HISS gives the Ga_Al defect near the Al₂O₃/In₀.₅Ga₀.₅As(001) interface with cation termination (2.0 Å into the amorphous Al2O3 from interface 2, the lower cation-terminated (001) face of In0.5Ga0.5As against Al2O3, at a site bonded to 4 O) (remark: one site in one model; shallow levels aren't counted; includes a wider rearrangement of the stack) a stable charge across the gap of In0.5Ga0.5As of 0.00 e.